Simulation summary

[unimolecular rate theory on CCSD(T)//PBE0-D3(BJ)] gaseous cyclo[C(C(CH3)2)CHCHC(CH2)CHCH], 10 Pa in 100 Pa of N2 (remark: the same calculation in ωB97M-V missed its lab check on main-group rates; faster routes may be missing): log10(k_max / s⁻¹) for total one-step unimolecular decomposition at 100 °C, with k_max an upper bound = -23.7, log10(k_max / s⁻¹) for total one-step unimolecular decomposition at 200 °C, with k_max an upper bound = -15.1, log10(k_max / s⁻¹) for total one-step unimolecular decomposition at 300 °C, with k_max an upper bound = -9.4, log10(k_max / s⁻¹) for total one-step unimolecular decomposition at 400 °C, with k_max an upper bound = -5.5, lower-limit temperature for total one-step unimolecular decomposition at 0.01 s⁻¹ = 520 °C
[r2SCAN] amorphous Ga-Zn oxide (Ga:Zn = 1:5), Zn atom (bonded to 4 O; 3.88 Å from the defect) at interstitial H (charge -1; as H on metal; nearest metals Zn at 1.6 Å, Zn at 2.7 Å, Zn at 2.8 Å, Zn at 3.0 Å and Zn at 3.2 Å) (remark: not checked against measurements; a learned potential made the glass; usually not the lowest form at this charge; includes a lasting rearrangement of the glass; without the cell's charged background, about 0.2 eV higher per unit of positive charge; with the core hole its sign may differ): Zn 1s XPS binding energy shift (initial-state approximation) referenced to the mean of all Zn sites in the defect-free film = -0.23 eV, change in the atom's initial-state Zn 1s binding energy on introducing the defect = -0.13 eV
[B3LYP-D4/C-PCM] TS2 for Ge–Sn bond cleavage in Ge(OH)₃-SnH₃ (GeSn cluster model) by aqueous OH⁻, 3 further explicit waters, etchant at 1 mol/L, associative path; at this point: Ge-Sn breaks: Ge–Sn(leaving group) distance = 3.291 Å, imaginary frequency (absolute value) = 100 cm⁻¹
[RPBE//rev-vdW-DF2] AlH(CH₃)I adsorbed on an aluminum-terminated γ-TiAl(110) slab (remark: the same calculation in rev-vdW-DF2 missed its lab check on binding energies; some starts fell apart, so it may be short-lived): free energy of adsorption with harmonic vibrational contributions at 200 °C and 10 Pa = 0.14 eV, free energy of adsorption with harmonic vibrational contributions at 300 °C and 10 Pa = 0.42 eV, free energy of adsorption with harmonic vibrational contributions at 400 °C and 10 Pa = 0.69 eV
[r²SCAN-D4//ωB97X-D3(BJ)] bond scission in a free GeH₂(OH₂) molecule to form GeH₂ and H₂O (remark: not checked against measurements): bond dissociation energy (BDE) at 0 K = 0.58 eV
[r2SCAN] amorphous indium gallium zinc oxide with an atomic ratio of In:Ga:Zn = 1:3:6, Zn atom (bonded to 4 O; 3.97 Å from the defect) at interstitial H (charge -1; as H on metal; nearest metals Zn at 1.6 Å, Zn at 1.7 Å, Ga at 2.3 Å, Zn at 2.8 Å and In at 3.1 Å) (remark: such values missed their lab check; a learned potential made the glass; usually not the lowest form at this charge): electric quadrupole interaction constant C_Q(⁶⁷Zn) = -26.1 MHz, EFG tensor asymmetry = 0.64
[optB88-vdW//rev-vdW-DF2] decomposition of adsorbed Ti(CH₃)(NH)Cl₃ to adsorbed Ti(CH₃)Cl₃ and adsorbed NH on N/Ti-terminated TiN(100) (remark: the same calculation in rev-vdW-DF2 missed its lab check; the barrier may be too low, as DFT didn't follow the whole path): activation energy (Ea) relative to the adsorbed reactant state = 1.96 eV
[PBEsol] one layer of pseudomorphic Ni on Cu(100) (remark: the added element's arrangement is assumed): work function = 5.02 eV
[r2SCAN] amorphous form of Ga₂O₃, O atom (bonded to 3 Ga; 3.73 Å from the defect) at interstitial H (charge +1; as a hydroxyl; nearest metals Ga at 2.4 Å, Ga at 2.4 Å, Ga at 2.7 Å, Ga at 2.7 Å and Ga at 2.7 Å) (remark: not checked against measurements; a learned potential made the glass; without the cell's charged background, about 0.2 eV higher per unit of positive charge; with the core hole its sign may differ): O 1s XPS binding energy shift (initial-state approximation) referenced to the mean of all O sites in the defect-free film = -0.08 eV, change in the atom's initial-state O 1s binding energy on introducing the defect = 0.36 eV
[HSE06 ΔSCF] amorphous Al₂O₃ film on amorphous SiO₂, O atom (bonded to 2 Si at 1.55 to 1.68 Å with an angle of 146°; 2.4 Å from the defect's centre; 6.4 Å into the amorphous SiO2 from the interface) at an O vacancy (charge +2; 5.9 Å into the amorphous SiO2 from the interface) in a stack (remark: atoms' shifts narrowly missed their lab check; one small model of the interface): defect-induced shift in the O 1s binding energy of the same atom = 3.35 eV
[r²SCAN+rVV10] hydrogenated a-SiCN containing 21 atom % H (Si₄₆N₃₂C₂₆H₂₈ supercell), one H2 molecule, at one cell's bottleneck, in a ring of 8 Si, 4 C and 4 N atoms, centred 1.62 Å from the nearest atom of the undisturbed glass, closest contact H to H 1.57 Å (remark: not checked against measurements; the glass is a bond-switching model; for the intact gas, which may also react with the glass): overall permeation barrier along the optimal minimum-energy path (MEP) through the glass, referenced to the isolated gas species = 0.59 eV, diffusion barrier (highest point on the lowest-barrier path through the glass, relative to the lowest-energy site) = 0.74 eV, ZPVE contribution to the permeation energy barrier = 0.12 eV
[r²SCAN+rVV10] wz-GaN with a cation-site Sc concentration of 25%, (0001) film at +1% biaxial strain, one quasi-random Ga36Sc12N48 cell (remark: not checked against measurements): electromechanical coupling coefficient k_t² = 10.2 %
[HSE06 on r²SCAN geometries] amorphous indium gallium zinc oxide with an atomic ratio of In:Ga:Zn = 2:1:1, In atom (bonded to 5 O and 1 H; to 5 O without the defect; 2.13 Å from the defect) at interstitial H (charge -1; as H on metal; nearest metals In at 1.7 Å, In at 2.1 Å, Zn at 2.5 Å, In at 3.2 Å and In at 3.4 Å) (remark: such values missed their lab check, which had only other elements; a learned potential made the glass; usually not the lowest form at this charge; includes a lasting rearrangement of the glass): ¹¹⁵In C_Q = 316 MHz
[RPBE ΔSCF on r²SCAN+rVV10 geometries] 0.25 ML O(fcc)/Ir(111)-(2×2), surface Ir atom (bonded to H and 9 Ir; 1.2 Å below the adsorbate-free surface's top heavy atom) beside intact adsorbed SiMe3(NMe2), coverage 0.98 per nm² (remark: its lab check passed, but had no case like this; at best metastable, as a reacted form is lower): Fermi-referenced Ir 4f7/2 XPS binding energy calibrated to a single measured peak = 60.33 eV, EB(Ir 4f7/2) − EB(substrate Ir 4f7/2) = -0.48 eV
[HSE06 on r²SCAN geometries] amorphous In-Ga mixed oxide with a molar In-to-Ga ratio of 3:1, O atom (of a hydroxyl; neighbours In at 2.18 Å (which has 6 O), In at 2.23 Å (6 O), In at 2.30 Å (5 O); H at 0.994 Å; 0.99 Å from the defect) at interstitial H (charge -1; as a hydroxyl; nearest metals In at 2.7 Å, In at 2.7 Å, In at 2.7 Å, In at 2.8 Å and In at 2.9 Å) (remark: such values missed their lab check; a learned potential made the glass; it may ionize in a larger cell; metals trap two of the electrons, and in HSE06 such forms are almost never as stable as charge +1): oxygen-17 quadrupolar coupling C_Q = -4.17 MHz, EFG tensor asymmetry = 0.32
[r²SCAN+rVV10//rev-vdW-DF2] adsorbed layer of C₆H₆ on Si-terminated Mo₃Si(110), 2.03 nm² cell (remark: not checked against measurements): mean adsorption energy per adsorbate at 3.4 per nm² (negative values mean binding) = -0.58 eV
[transition-state theory on r²SCAN+rVV10] clean tungsten (110) surface, reaction Hf(OiPr)4 → Hf(OiPr)3* + OiPr* (Hf(OiPr)4 = tetraisopropoxohafnium) at a full inhibitor layer of (dimethylamino)trimethylsilane (bound by SiMe3(NMe2) → SiC5H14N* + ½ H2; 2.0 per nm²), 1.48 nm² cell, gas at 10 Pa (remark: not checked against measurements; the inhibitors move aside, over an unknown barrier; with estimated vibrations): lg(A/s⁻¹) for the forward reaction of the adsorbed reactant, T = 250 °C = 10.3, base-10 logarithm of the unimolecular rate constant from the adsorbed state in s⁻¹ at 250 °C = -18.0
[rev-vdW-DF2] CCHCHCCHC* dissociation into CHCCHCHC* and C* on Ru(101̄1) (remark: not checked against measurements): ΔEr (each adsorbed species calculated separately) = -0.06 eV
[transition-state theory on RPBE//r²SCAN+rVV10] clean (111) surface of silver, etch step HBr(g) → Br (on 3 Ag) + H (on 3 Ag) (HBr breaking its H-Br bond), 1.15 nm² cell (remark: not checked against measurements): common logarithm of the reaction frequency per free site in s⁻¹ at 25 °C, gas supplied at 1 Torr = -4.1, common logarithm of the reaction frequency per free site in s⁻¹ at 250 °C, gas supplied at 1 Torr = -0.7, common logarithm of the reaction frequency per free site in s⁻¹ at 600 °C, gas supplied at 1 Torr = 1.2
[ωB97M-V//PBE0-D3(BJ) in PySCF] gas-phase reaction HfCl3(O2CH) → HfHCl3 + CO2 (remark: not checked against measurements; the saddle lies below the separated products): one-step enthalpy of the transition state relative to the reactants at 298 K = 180.0 kJ mol⁻¹
[DD-PBE0 on r²SCAN geometries] an extra Cu atom in amorphous SrTiO3, Fermi level at mid-gap (remark: not checked against measurements; a learned potential made the glass): preferred charge state = 1 e
[RPBE] Os2Al3 in I4/mmm, interstitial N (remark: not checked against measurements): formation energy relative to the most stable N site in the extreme Os-rich limit, where a native defect has zero formation energy = 0.00 eV, formation energy relative to the most stable N site in the extreme Al-rich limit, where a native defect has zero formation energy = 0.23 eV, relative formation energy of N (most stable site = 0) at chemical potentials midway between the two limits = 0.00 eV
[rev-vdW-DF2//r²SCAN+rVV10] non-crystalline HfO₂ with 6.7 F atoms per square nanometre, reaction Hf(Me2amd)2* + F* + H(Me2amd)(g) → Hf(Me2amd)3* + HF(g) (Me2amd = N,N'-dimethylacetamidinate) at a top Hf atom (originally bonded to 5 F and 1 O), 1.19 nm² cell (remark: not checked against measurements; a state may be metastable; crowded by its periodic images; one patch of a glass that a learned potential made; the surface is metastable, as it has a lower form): reaction energy of the ligand's uptake = 0.25 eV
[HSE06 on r²SCAN+rVV10 geometries] layered hexagonal (held flat) AlN with Sr on 4.17% of the cation sites and Sn on 4.17% of the cation sites, stress-free, one quasi-random Al44Sr2Sn2N48 cell (remark: this method missed its lab check): calculated E_gap (counting any defect levels) = 3.64 eV